Calculated properties

Within optB88-vdW, a neutral Hf vacancy defect (Vac<sub>Hf</sub>) in ordered Hf<sub>0.5</sub>Zr<sub>0.5</sub>SeTe (P2/m) (24-site supercell) is found to have a mean density of states in a window of roughly ±0.4 eV centred on E<sub>F</sub> of 0.319 states/eV per atom.
Within GGA-PBE, VTaO<sub>4</sub> (I4<sub>1</sub>md) is found to have a mean density of states in a window of roughly ±0.4 eV centred on E<sub>F</sub> of 0.307 states/eV per atom, a spin polarization ratio near the Fermi energy of 98.37 % and a highest spin moment of any atom of 2.007 μB.
A neutral Pb-on-Si antisite (Pb<sub>Si</sub>) in PbSiGe<sub>2</sub> (R3m) (28-site supercell) was studied in GGA-PBEsol, where its mean density of states in a window of roughly ±0.4 eV centred on E<sub>F</sub> equals 0.159 states/eV per atom.
Ta2VNb3C6 (C2/m) was studied in r²SCAN, where its mean density of states in a window of roughly ±0.4 eV centred on E<sub>F</sub> equals 0.358 states/eV per atom.
A neutral interstitial C atom (C<sub>i</sub>) in alpha′-Ag<sub>3</sub>In (32-site supercell) was studied in GGA-PBE (remark: doubtful), where its mean density of states in a window of roughly ±0.4 eV centred on E<sub>F</sub> equals 0.289 states/eV per atom.
Within GGA-PBE, a Zr<sub>3</sub>C<sub>2</sub>(0001) slab (R-3c) (film thickness 5.4 Å) is found to have a mean density of states in a window of roughly ±0.4 eV centred on E<sub>F</sub> of 0.966 states/eV per atom.
Within GGA-PBEsol, a neutral Ta vacancy (site 2 of 3) in Ta6AlSiC4 (P-6m2) (48-atom cell) is found to have a mean density of states in a window of roughly ±0.4 eV centred on E<sub>F</sub> of 0.329 states/eV per atom.
Ta-site Nb (Nb<sub>Ta</sub>) in TaWS<sub>2</sub>Se<sub>2</sub> (P3m1) (1 of 4 replaced) was studied in LDA, where its mean density of states in a window of roughly ±0.4 eV centred on E<sub>F</sub> equals 0.363 states/eV per atom.
Within GGA-PBE, hexagonal tantalum disilicide is found to have a mean density of states in a window of roughly ±0.4 eV centred on E<sub>F</sub> of 0.301 states/eV per atom.
AlNi (R-3m) was studied in GGA-PBE, where its mean density of states in a window of roughly ±0.4 eV centred on E<sub>F</sub> equals 0.439 states/eV per atom, its polarization-averaged intraband plasma energy equals 7.109 eV, its Drude ħω_p (ab-plane component) equals 7.078 eV, its c-axis unscreened plasma energy equals 7.170 eV, its orientation-averaged ρλ product equals 7.381 10⁻¹⁶ Ω m² and its ρλ figure of merit for basal-plane transport equals 7.436 10⁻¹⁶ Ω m².
Vanadium-site Ga (Ga<sub>V</sub>) in MoVS<sub>3</sub>Se (P3m1) (1 of 4 replaced) was studied in PBE+D3(BJ), where its mean density of states in a window of roughly ±0.4 eV centred on E<sub>F</sub> equals 0.362 states/eV per atom, its spin polarization ratio near the Fermi energy equals 12.23 %, its net magnetic moment of the simulation cell (spin only) equals 1.818 μB and its highest spin moment of any atom equals 0.540 μB.
C-site Al (Al<sub>C</sub>) in Si<sub>7</sub>C (R3) (1 of 4 replaced) was studied in RPBE, where its mean density of states in a window of roughly ±0.4 eV centred on E<sub>F</sub> equals 0.164 states/eV per atom.
Within LDA (VWN), Pt on a lattice site (Pt<sub>Ag</sub>) in elemental silver (C2/m) (dopant: Pt, 12.5%) is found to have a mean density of states in a window of roughly ±0.4 eV centred on E<sub>F</sub> of 0.266 states/eV per atom.
Within GGA-PBE, Hf<sub>4</sub>Zr<sub>2</sub>C<sub>3</sub>N<sub>3</sub> (Cm) is found to have a mean density of states in a window of roughly ±0.4 eV centred on E<sub>F</sub> of 0.231 states/eV per atom.
Sb-site Si (Si<sub>Sb</sub>) in β-AgMgSb (P4/nmm) (1 of 8 replaced) was studied in GGA-PBE, where its mean density of states in a window of roughly ±0.4 eV centred on E<sub>F</sub> equals 0.330 states/eV per atom.
Within LDA, B substituting for N (site 2 of 3) in Hf3CN2 (P2/m) (1 in 8) is found to have a mean density of states in a window of roughly ±0.4 eV centred on E<sub>F</sub> of 0.232 states/eV per atom.